Computed values

vdW-DF-C09 gives the Co-Ti compound CoTi3 [P4/mmm] a density of states within about 0.2 eV of the Fermi energy of 1.237 states/eV per atom and a Fermi-surface average of vF of 2.236 10⁵ m/s.